{"compound": "isolated neutral S–Pt atom pair", "system": "collision: head-on, energy: CM frame, electronic state: lowest found", "method": "scalar-relativistic PBE0", "remark": "not checked against measurements", "distance of closest approach (at 300 eV) [Å]": 0.828, "distance of closest approach (at 1000 eV) [Å]": 0.593, "distance of closest approach (at 3000 eV) [Å]": 0.4179}